First-principles data

ReFeAs (#189) / AM05 / DOS near E$_{F}$ (about ±0.2 eV) 0.745 states/eV per atom / spin polarization around the Fermi energy 18.61 % / highest spin moment of any atom 0.302 μB